Simulation summary

V₃B₂ in P4/mbm by PBEsol → D(E) averaged from about 0.4 eV below to about 0.4 eV above E_F 0.396 states/eV per atom
CoNi₃Si₈ in C2/m by r2SCAN → D(E) averaged from about 0.4 eV below to about 0.4 eV above E_F 0.180 states/eV per atom
FeNiB in Fmmm, (1 1 0) facet, slab thickness = 5.3 Å by LDA → E_vac − E_F 4.62 eV
V2SeS in Pmmn, (100) surface, 4.8 Å film by PBEsol → D(E) averaged from about 0.2 eV below to about 0.2 eV above E_F 0.756 states/eV per atom
In₃Ga₂P₄As in Cm, neutral As_P (site 3 of 4), cell size N_atoms = 30 by PBEsol → average displacement of first-nearest-neighbor atoms away from the defect site 0.064 Å, maximum host-atom displacement Δr_max 0.069 Å
rock-salt ZrC in Fm-3m, (001) surface, 4.7 Å film by optB88-vdW (remark: doubtful) → D(E) averaged from about 0.2 eV below to about 0.2 eV above E_F 0.101 states/eV per atom
Ti₃VSi₂Ge₂ in Pmmm, In_Ge, site fraction 1/8 by PBE → substitution energy E_sub 1.31 eV
GaAlAs₂ in Pmn2₁, (1 1 0) facet, slab thickness = 7.2 Å by HSE06@PBE → E_vac − E_CBM 3.62 eV
ε-indium monoselenide in P6̄m2, Hg_In (site 2 of 2), site fraction 1/16 by PBE+D3(BJ) (remark: doubtful: the moment doesn't fit the electron count, so bands are partly filled on this k-mesh) → total magnetization of the cell 0.548 μ_B, largest single-site spin moment (m_max) 0.029 μ_B
MnP-type palladium monosilicide in Pnma, (0 0 1) facet, slab thickness = 6.2 Å by WC → D(E) averaged from about 0.2 eV below to about 0.2 eV above E_F 0.455 states/eV per atom
cadmium selenide, (110) surface slab, ≈9 Å thick, Se → S substitution at the outermost Se sites by PW91 → theoretical smallest valence-to-conduction band gap at the same k-point 1.463 eV
HfZr₃Sn₄Se₁₆, freestanding sheet by PBE (remark: doubtful: it includes the strain energy of another functional's geometry) → formation energy per atom -0.79 eV per atom
gray selenium (Se), Br_Se, site fraction 1/27 by r²SCAN+rVV10 → theoretical energy separation between the highest filled and lowest empty states 0.000 eV
In2GaSb3 in Imm2 by r2SCAN → formation energy per atom -0.23 eV per atom
gold, (0 0 1) facet, slab thickness = 10.3 Å by PBEsol → E_vac − E_F 5.17 eV [experiment: work function 5.47 eV (fcc, single crystal, (001) face)]
Mo3Se5S, sheet by PBE → average nearest-neighbor distance 2.484 Å, vertical distance between the top and bottom atoms 3.393 Å, length of lattice vector a 5.709 Å, average distance from S to its 3 nearest neighbors 2.409 Å, average distance from Se to its 3 nearest neighbors 2.544 Å
NbAs2 in I4/mmm by r2SCAN → D(E) averaged from about 0.2 eV below to about 0.2 eV above E_F 0.437 states/eV per atom, Fermi velocity averaged over the Fermi surface 8.516 10⁵ m/s
gallium bismuthide in P4/nmm, (0 0 1) facet, slab thickness = 9.4 Å by MACE-MPA-0 (machine-learned potential) → specific surface energy 0.13 J/m^2
SnSiO₄ in Cmmm, (0 1 0) facet, slab thickness = 6.4 Å by PBE+D3(BJ) → IP 7.49 eV
SmPtSi₃ in I4mm, (1 0 0) facet, slab thickness = 4.3 Å by PBE → average nearest-neighbor distance 2.576 Å, z_max − z_min of the slab's atomic positions 2.437 Å, shortest interatomic distance 2.427 Å
beta-Si3N4 in P63/m, (0001) surface, 5.8 Å film by PET-MAD-S 1.6+D3(BJ) (machine-learned potential) → specific surface energy 3.12 J/m^2 [experiment: Si3N4 (phase not stated): mean surface energy 1.8 J/m² (clean powder surface)]
CaGeSi in Cm, Zn_Si, site fraction 1/12 by r2SCAN (remark: doubtful: it includes the strain energy of another functional's geometry) → substitution energy E_sub 0.54 eV
SnGeBi₂Sb₂Te₈, freestanding sheet by HSE06 (remark: doubtful) → E_vac − E_CBM 4.22 eV
Ta2Mo in Fmmm, (001) surface, 6.8 Å film by SCAN → E_vac − E_F 4.75 eV
manganese phosphorus trisulfide, neutral V_Mn in a sheet, cell size N_atoms = 30 by HSE03 (remark: not the ground state; doubtful: the step to a band edge, which was taken from another method's bands, may not hold here) → IP 6.38 eV
In₂GaAlN₄ in R3m by PBEsol → formation energy per atom -0.44 eV per atom
Mg₃ZnCd₆In₆ in P1 by PBEsol → calculated density 7.100 g cm⁻³, average nearest-neighbor distance 3.064 Å, length of lattice vector a 5.537 Å, b lattice parameter 8.246 Å, lattice constant c 8.277 Å, average distance from Mg to its 12 nearest neighbors 3.157 Å
wurtzite cadmium telluride in P6₃mc, (101̄0) facet, slab thickness = 4.0 Å by HSE06@PBE → IP 5.73 eV [experiment: CdTe (F-43m): ionisation energy 5.72 eV]
InGa3O6 in R3, Sc substituting for In, 1 in 4 by AM05 → theoretical largest gap near E_F 2.372 eV, theoretical energy separation between the highest filled and lowest empty states 2.372 eV [experiment: (In0.25Ga0.75)2O3 (alloy): band gap 4.55 eV (PLD film)]
GdY in P6̄m2 by PBEsol → V/N 31.1 A^3/atom
NbNiSi in F-43m, Fe substituting for Ni, 1 in 8 by r2SCAN → substitution energy E_sub -0.70 eV
GeSi₂ in C2/m, (0 0 1) facet, film thickness: 10.1 Å, termination: H by optB86b-vdW → IP 5.04 eV